1. clean Co(0001) surface, surface Co atom (bonded to 9 Co, and to O of the adsorbate; 0.1 Å above the adsorbate-free surface's top heavy atom; one of 3 alike) beside reacted N2O (split into N2 (on Co) and O (on Co)), coverage 1.19 per nm²: r2SCAN ΔSCF on r2SCAN+rVV10 geometries (remark: other products may be lower; about the mean of a spin-split line) core-level Co 2p3/2 binding-energy shift (relative to the substrate's own line) 0.03 eV, initial-state part of the Co 2p3/2 shift (relative to the substrate's own line) 0.02 eV, final-state (screening) part of the Co 2p3/2 shift (relative to the substrate's own line) 0.01 eV
2. bare CoSi2(111), ending in a Si-Co-Si trilayer, surface Co atom (bonded to 7 Si, and to Cl and Ti of the adsorbate; 0.4 Å below the adsorbate-free surface's top heavy atom) beside reacted TiCl4 (split into Cl3Ti (on Co and Si) and Cl (on Co and Si)), coverage 0.91 per nm²: RPBE ΔSCF on r2SCAN+rVV10 geometries (remark: its lab check passed, but had no case like this; other products may be lower) core-level Co 2p3/2 binding-energy shift (relative to the substrate's own line) -0.12 eV